Ba<sub>4</sub>Ag<sub>2</sub>N, (010) thin film, around 12 Å in thickness, indices relative to the ordered structure's axes, outermost Ba exchanged for Pb by r²SCAN => work function 2.9 eV
HfSn<sub>4</sub>SSe<sub>9</sub>, arsenic replacing selenium (As<sub>Se</sub>) (site 2 of 9) in a sheet, sublattice concentration 1/18 by r2SCAN+rVV10 (remark: doubtful) => work function 6.0 eV
Y<sub>5</sub>GeTe<sub>4</sub>, (001) thin film, slab thickness of about 9 Å by PBEsol => work function 3.1 eV
Ir<sub>3</sub>Se<sub>2</sub>Te<sub>4</sub> (space group C2/m), (110) surface plane, 11.6 Å thick film by N12 => work function 4.7 eV
Y<sub>3</sub>FeAg, (010) thin film, around 8 Å in thickness, indices relative to the ordered structure's axes, outermost Ag exchanged for Au by r²SCAN (remark: doubtful) => work function 3.0 eV
Ta<sub>3</sub>Te<sub>4</sub> (space group P6<sub>3</sub>/m), (0001) surface plane, 8.9 Å thick film by HSE06 => work function 4.3 eV
Ca<sub>6</sub>ZnGa (space group I4/mmm), (100) surface plane, 5.2 Å thick film by HSE06 => work function 3.0 eV
CaPtPdIn (space group F-43m), (110) surface, 7.1 Å film by HSE06 => work function 3.4 eV
HfZrAg<sub>2</sub>, (110) thin film, around 7 angstroms thick, outermost zirconium swapped out for lutetium by HISS => work function 4.1 eV
SrNi<sub>4</sub>In<sub>2</sub> (space group I4/mcm), (101) surface plane, 8.3 Å thick film by PBEsol => work function 3.6 eV
FeN<sub>2</sub> (iron pernitride) (space group Pnnm), (010) surface plane, 11.4 Å thick film by TM => work function 3.8 eV
Mg<sub>4</sub>ZnSn<sub>3</sub> (space group P4/mmm), (110) surface plane, 9.1 Å thick film by rev-vdW-DF2 => work function 4.0 eV
SbSe<sub>2</sub> (space group P-3m1), 2D form, 2-layer slab by rVV10 => work function 5.6 eV
Zr<sub>6</sub>CN<sub>2</sub> (space group P-31m), (10-10) surface plane, 4.9 Å thick film by HSE06 => work function 2.9 eV
LaPd4Ge2 (space group P42/mnm), (001) surface, 3.9 Å film by r²SCAN => work function 4.0 eV
Ru<sub>3</sub>CuAl<sub>2</sub> (space group P-3m1), (11-20) surface plane, 8.4 Å thick film by r²SCAN => work function 4.8 eV
HfPt<sub>2</sub>, (101) thin film, film thickness ca. 13 Å, Miller indices {301} in the underlying tetragonal lattice, Pd substitution at the outermost Pt positions by HSE06 => work function 4.3 eV
Zr<sub>2</sub>TiVC<sub>4</sub> (space group R3m), (11-20) surface plane, 7.9 Å thick film by HSE06 => work function 3.5 eV
PuRh<sub>3</sub> (space group Pm-3m), (111) surface plane, 11.4 Å thick film by HSE06 => work function 4.0 eV
CaZnGa3 (space group I-4m2), (100) surface, 8.3 Å film by LDA => work function 4.0 eV
Zr<sub>2</sub>AuZn (space group P4/mmm), (110) surface plane, 8.7 Å thick film by r²SCAN => work function 3.9 eV
Ta<sub>2</sub>S (space group P4/nmm), 2D form, 2-layer slab by LDA => work function 4.1 eV
FeSbSe (space group P2<sub>1</sub>/c), (010) surface plane, 9.0 Å thick film by WC => work function 4.6 eV
ScPdAuAg (space group I-4m2), (100) surface plane, 6.0 Å thick film by r2SCAN+D3(BJ) => work function 4.1 eV
Pt3Au2, (0001) film, about 12 Å thick ({111} on the underlying cubic axes), with Ni for the outermost Pt by PBEsol => work function 5.0 eV
Cr<sub>2</sub>AlC (chromium aluminium carbide) (space group R3m), (11-20) surface plane, 5.6 Å thick film by PBEsol => work function 4.2 eV
ScNi2Al2 (space group P4/nmm), (100) surface, 7.6 Å film by PBEsol => work function 4.2 eV
YScPd<sub>4</sub>Sn<sub>2</sub> (space group R-3m), (11-20) surface plane, 4.6 Å thick film by PBEsol => work function 3.6 eV
HfZr<sub>3</sub>Nb, (010) thin film, around 14 Å in thickness, indices relative to the ordered structure's axes, outermost Zr exchanged for Ti by HSE03 => work function 3.9 eV
LaNiGeN (space group P4/nmm), (100) surface plane, 3.8 Å thick film by PBEsol => work function 3.0 eV
NiSeS, N substituting for S in a sheet, 12.5% N by LDA => work function 5.1 eV
Sc<sub>4</sub>Pt<sub>2</sub>AgZn (space group R-3m), (11-20) surface plane, 7.0 Å thick film by PBEsol => work function 3.7 eV